formula & symmetry & method & result \\
\hline
CoReO4 & Cmmm & r2SCAN+U & formation energy -1.64 eV per atom \\
Na2PdCl5 & Cmcm & r2SCAN+rVV10 & electric field gradient (EFG) Vzz at sodium nuclei 0.80 ×10²¹ V/m²; ηQ(Na) 0.26; Na NQCC (absolute value) 2.01 MHz; highest NQR transition frequency for Na 1.02 MHz \\
Ca2Pt3InGa4 & P-4m2 & r2SCAN & bulk modulus B 99 GPa \\
LuGaO3 & P63cm & r2SCAN shifted to the HSE06 gap & long-wavelength index of refraction 1.93; ε_inf 3.71; index of refraction at 589 nm 1.96; Δn (long-wavelength limit) 0.005; birefringence (λ = 589 nm) 0.004; Abbe number 46 \\
Ca2MgF6 & P42/mnm & r2SCAN & shortest Mg–F bond length 2.01 Å; shortest Ca–F bond length 2.23 Å \\
Ba3Zn2Sb2As2 & C2/m & HSE06 & computed fundamental gap including spin–orbit effects 0.00 eV \\
TaO2 & I41/a & r2SCAN & elastic constant C11 328 GPa; elastic constant C12 205 GPa; elastic constant C13 197 GPa; elastic constant C33 449 GPa; elastic constant C44 108 GPa; elastic constant C66 115 GPa \\
NaTl(SeO4)2 & C2/m & r2SCAN & electron occupation of the 6s subshell per thallium atom 0.7; mean energy of the filled thallium 6s states measured from the valence band edge -5.75 eV; electron occupation of the 6p subshell per thallium atom 0.7; mean energy of the filled thallium 6p states measured from the valence band edge -4.22 eV; electron occupation of the 4p subshell per selenium atom 1.4; mean energy of the filled selenium 4p states measured from the valence band edge -5.21 eV \\
CuMnI4 & I-4 & r2SCAN+U+rVV10 & site-resolved magnetic moment (Cu) -0.28 μB; site-resolved magnetic moment (Mn) 4.45 μB; site-resolved magnetic moment (I) -0.08 μB \\
BaTa4O11 & P6322 & r2SCAN & average partial charge on barium by Bader partitioning 1.63 e; average partial charge on tantalum by Bader partitioning 3.05 e; average partial charge on oxygen by Bader partitioning -1.26 e \\
Li2Sc2ZrS6 & C2/m & r2SCAN & formation energy -1.96 eV per atom \\
La4SnBiN & Cmcm & r2SCAN+rVV10 & D(EF) with spin-orbit interaction 0.49 per eV per atom \\
CH6ClNO & Pbcm & r2SCAN+rVV10 & formation energy -0.44 eV per atom \\
Nd2AuP3 & Pnma & r2SCAN & avg. Bader vol. (Nd) 19.4 Å^3; avg. Bader vol. (Au) 22.7 Å^3; avg. Bader vol. (P) 23.5 Å^3 \\
PbCuAsO4 & P-1 & r2SCAN & elastic constant C24 -2.3 GPa; elastic constant C25 1.1 GPa; elastic constant C26 -11.6 GPa; elastic constant C34 -16.6 GPa; elastic constant C35 22.9 GPa; elastic constant C36 -0.4 GPa \\
LaH2At & Pmmn & r2SCAN & electric field gradient (EFG) Vzz at lanthanum nuclei 17.9 ×10²¹ V/m²; ηQ(La) 0.20; La NQCC (absolute value) 89.0 MHz; highest NQR transition frequency for La 19.0 MHz; electric field gradient (EFG) Vzz at hydrogen nuclei -0.34 ×10²¹ V/m²; ηQ(H) 0.23 \\
SrCd2F6 & P-31m & r2SCAN & hole effective mass mh* in the (001) plane 4.2 m_0; effective hole mass along the crystallographic c axis 13 m_0 \\
Ti2Ni-type Mg2Pd & - & r2SCAN & rigidity modulus 31.7 GPa; modulus of elasticity 83.3 GPa; negative ratio of transverse to axial strain 0.31; ρ 4.74 g/cc; bulk modulus of elasticity 74.6 GPa; universal anisotropy index A^U 0.00 \\
Sr2CuRuO6 & Cm & r2SCAN & magnetic moment per atom 0.00 μ_B/atom \\
La6MnSb2 & P-62m & r2SCAN+rVV10 & bulk modulus B 42 GPa \\
WRh6Zn5 & Cmmm & r2SCAN & λ at the reflectance dip 740 nm; reflectance at the local minimum of the reflection spectrum 53 % \\
Ca3Cu6Ga5 & Immm & r2SCAN & average partial charge on calcium by Bader partitioning 1.36 e; average partial charge on copper by Bader partitioning -0.42 e; average partial charge on gallium by Bader partitioning -0.31 e \\
Rb2Pa(IO3)6 & R-3 & r2SCAN & effective mass of electrons 1.30 m_0 \\
RbPb2CeCl8 & P2/m & r2SCAN+U & separation of the two highest valence bands in the VBM spin channel 1.28 eV; energy spacing ΔE between the α- and β-spin valence-band tops 1.28 eV \\
Y4AgAl & P4/mmm & r2SCAN & number of electrons per f.u. not assigned to any atom 0.40 \\
Nb2NiPd9 & P4/mmm & r2SCAN & Ni NQCC (absolute value) 36.0 MHz; highest NQR transition frequency for Ni 18.0 MHz \\
Sc3MgN & Pm & r2SCAN & resistivity–mean free path product along the worst axis 54.2 ×10⁻¹⁶ Ω m²; transport spin polarisation 18 % \\
C26H16N8O2 & P-1 & r2SCAN+rVV10 & average partial charge on carbon by Bader partitioning 0.29 e; average partial charge on hydrogen by Bader partitioning 0.21 e; average partial charge on oxygen by Bader partitioning -1.24 e; average partial charge on nitrogen by Bader partitioning -1.04 e \\
C14H10CuI2O5 & P-1 & r2SCAN+rVV10 & electron occupation of the 2p subshell per oxygen atom 4.8; mean energy of the filled oxygen 2p states measured from the valence band edge -4.30 eV; electron occupation of the 5p subshell per iodine atom 4.9; mean energy of the filled iodine 5p states measured from the valence band edge -1.42 eV \\
Sc5NbC4 & C2/m & r2SCAN & interband contribution to ε2 at 3 eV 8.6; interband contribution to ε2 at 5 eV 7.4 \\
C14H11N5 & P-1 & r2SCAN+rVV10 & effective mass of electrons 8.20 m_0 \\
K3USn2Se6 & C2/m & r2SCAN+rVV10 shifted to the HSE06 gap & long-wavelength index of refraction 2.74; ε_inf 7.50; index of refraction at 589 nm 2.97; Δn (long-wavelength limit) 0.480; birefringence (λ = 589 nm) 0.569; direct-transition absorption onset at α = 1 × 10⁴ cm⁻¹ 1.53 eV \\